triclinic CsTlCuAgBr3Cl (P1)
functional: SOGGA
remark: doubtful: it includes the strain energy of another functional's geometry
energy of mixing from CsTlCu2Br3Cl and CsTlAg2Br3Cl in the P1 structure: -5.483 meV/atom